DFT results

Compound; Space group; Theory; Energy separation between the two highest valence bands [eV]
Rb2KSn2Cl7; C2/m; r²SCAN+rVV10; 0.51
Sc4O4Se3; Amm2; DFT (r2SCAN); 0.44